First-principles data

Q: What does rev-vdW-DF2 give for SnGe3Se3Te (space group Pm) (+2.4% (001) biaxial strain, out-of-plane dimension fixed)?
A: The orientationally averaged effective hole mass (harmonic average) is 0.437 m0, the elastic strain energy is 6.570 meV per atom and the ⟨σ_∥⟩ (tension positive) is 1.674 GPa.

Task: estimate the HSE result for BaBiSe2F (space group P4/nmm) (remark: doubtful: two programs disagree under PBEsol).
Answer: orientationally averaged effective hole mass (harmonic average) 0.239 m0

Task: estimate the GGA-PBEsol result for alpha-cristobalite germanium dioxide (space group P4_12_12).
Answer: orientationally averaged effective hole mass (harmonic average) 2.705 m0

Q: What does LDA give for C3I3N3 (space group R-3c) (under 3 GPa pressure)?
A: The orientationally averaged effective hole mass (harmonic average) is 1.415 m0.

Task: estimate the PBEsol+D3(BJ) result for nitronium nitrate (dinitrogen pentoxide) (remark: doubtful).
Answer: orientationally averaged effective hole mass (harmonic average) 3.412 m0

Q: What does rev-vdW-DF2 give for yttrium oxybromide (space group P4/nmm)?
A: The orientationally averaged effective hole mass (harmonic average) is 0.977 m0.

Task: estimate the GGA-PBEsol result for Cs3Na6SbAs2O12 (space group I222) (applied [010]–[001] shear of +1.5%) (remark: doubtful).
Answer: orientationally averaged effective hole mass (harmonic average) 2.132 m0

Task: estimate the r²SCAN result for CaHfN2 (space group Pmmn).
Answer: orientationally averaged effective hole mass (harmonic average) 0.641 m0

Q: What does GGA-PBEsol give for wurtzite cadmium sulfide (space group P6_3mc) (+2% (10-10) biaxial strain, out-of-plane dimension fixed)?
A: The orientationally averaged effective hole mass (harmonic average) is 0.312 m0, the elastic strain energy is 7.123 meV per atom and the ⟨σ_∥⟩ (tension positive) is 2.514 GPa.
In the lab, unstrained CdS (wurtzite, P63mc) shows a hole mass of 0.8 m_e.

Q: What does rev-vdW-DF2 give for ordered GaTe0.25Se0.75 (space group Cm)?
A: The orientationally averaged effective hole mass (harmonic average) is 0.181 m0 and the configurational energy (Pm ordering taken as zero) is -1.956 meV per atom.

Task: estimate the r2SCAN-L result for AlSiO3 (space group P-31m) (+1% (0001) biaxial strain).
Answer: orientationally averaged effective hole mass (harmonic average) 0.914 m0, elastic strain energy 2.412 meV per atom and ⟨σ_∥⟩ (tension positive) 4.204 GPa

Q: What does GGA-PBEsol give for Cd6SSeTe4 (space group P3m1) (remark: doubtful: the gap is so narrow that the bands may be inverted)?
A: The orientationally averaged effective hole mass (harmonic average) is 0.121 m0.